DFT results

model 2 of the a-SiO₂/a-InGaZnO₄ interface with a nearby oxygen vacancy (0.5 Å into the amorphous InGaZnO4 from interface 1) was studied in TASK (remark: one site in one model; the glass itself may hold the carrier; includes a wider rearrangement of the stack; a lower structure may be missing; the same calculation in HSE06 missed its lab check), where its transition level above valence band of amorphous InGaZnO4 (+2/0) equals 1.97 eV. Within TASK, an O vacancy with added N near the interface of amorphous Al2O3 on amorphous InGaZnO4 (0.4 Å into the amorphous Al2O3 from interface 2) (remark: one site in one model; a metastable level in HSE06; includes a wider rearrangement of the stack; an unsure charge correction; the same calculation in HSE06 missed its lab check) is found to have a transition level above valence band of amorphous InGaZnO4 (+4/+3) of 0.73 eV.